First-principles data

MgCdZnSnS4 (space group I-4); PBEsol; E$_{form}$: -0.7 eV/atom
Zn$_4$Cd$_2$MgTe$_7$ (space group R3m), at 4 GPa; PBEsol; average volume per atom: 28 Å³ per atom
wolframite-type nickel tungsten oxide, spins parallel; r2SCAN; calculated E$_{gap}$: 1.7 eV [expt.: NiWO4 (wolframite, P2/c): band gap 2.97 eV]
TiRhPtCu (space group Pmmm), at 3 GPa; SG4; density of electronic states g(E) within roughly 0.2 eV on either side of the Fermi level: 0.209 states/eV per atom; average Fermi velocity: 4.103 10⁵ m/s
Rh$_2$V$_5$Ta (space group P$\bar{4}$m2); PBEsol+SOC (remark: doubtful: the average over energy may be far from the value at the Fermi level itself, and can even change the other way); density of electronic states g(E) within roughly 0.2 eV on either side of the Fermi level: 0.851 states/eV per atom
C$_4$H$_9$NO$_2$Se (space group P$\bar{1}$); rVV10 (remark: doubtful); electron band mass: 2.21 m_e
B2 TiCu (space group Pm-3m); PBEsol (remark: without LO-TO splitting); ω$_{max}$(Γ): 206 cm-1
ZnRhSi2 (space group Pmmn); HSE06; E$_{form}$: -0.4 eV/atom